Sc₂Fe₂C₃ [C2/m] | DFT-r2SCAN | density: 4.91 g/cm³ | energy above competing phases: 84 meV/atom | cohesive energy: 6.04 eV/atom | states at Fermi level: 0.24 per eV per atom
Ba2ZnTeO6 [Fm-3m] | DFT-r2SCAN | density: 6.92 g/cm³ | energy above competing phases: -42 meV/atom | cohesive energy: 4.69 eV/atom
EuInBS₃ [C2/m] | r2SCAN+rVV10 | density: 4.30 g/cm³ | cohesive energy: 4.44 eV/atom | states at Fermi level: 0.14 per eV per atom
Y₄NiSn₈ [Pmm2] | DFT-r2SCAN | density: 6.97 g/cm³ | energy above competing phases: 10 meV/atom | cohesive energy: 4.25 eV/atom | states at Fermi level: 0.33 per eV per atom